{"compound": "ScAlV2O6", "space_group": "P1", "method": "r2SCAN+U", "average on-site force constant of Sc [N/m]": 262, "average on-site force constant of Al [N/m]": 265, "average on-site force constant of V [N/m]": 309, "average on-site force constant of O [N/m]": 221}
{"compound": "CuSb6O8(SO4)2", "space_group": "P-1", "method": "r2SCAN+rVV10", "average on-site force constant of Cu [N/m]": 203, "average on-site force constant of Sb [N/m]": 269, "average on-site force constant of O [N/m]": 273, "average on-site force constant of S [N/m]": 1155}
{"compound": "barium vanadium trisulfide", "space_group": "Cc", "method": "r2SCAN", "average on-site force constant of Ba [N/m]": 46, "average on-site force constant of V [N/m]": 262, "average on-site force constant of S [N/m]": 118}
{"compound": "NaSmTe2", "space_group": "R-3m", "method": "r2SCAN+rVV10", "average on-site force constant of Na [N/m]": 24, "average on-site force constant of Sm [N/m]": 96, "average on-site force constant of Te [N/m]": 76}
{"compound": "Ga2TeS2", "space_group": "I4_1md", "method": "r2SCAN+rVV10", "average on-site force constant of Ga [N/m]": 169, "average on-site force constant of Te [N/m]": 103, "average on-site force constant of S [N/m]": 157}
{"compound": "lithium gadolinium orthoborate", "space_group": "P2_1/c", "method": "r2SCAN", "average on-site force constant of Li [N/m]": 73, "average on-site force constant of Gd [N/m]": 245, "average on-site force constant of B [N/m]": 635, "average on-site force constant of O [N/m]": 314}
{"compound": "InGaAlSb3", "space_group": "Imm2", "method": "r2SCAN+rVV10", "average on-site force constant of In [N/m]": 124, "average on-site force constant of Ga [N/m]": 118, "average on-site force constant of Al [N/m]": 128, "average on-site force constant of Sb [N/m]": 143}
{"compound": "MgFe2O5", "space_group": "Cmcm", "method": "r2SCAN+U", "average on-site force constant of Mg [N/m]": 165, "average on-site force constant of Fe [N/m]": 337, "average on-site force constant of O [N/m]": 191}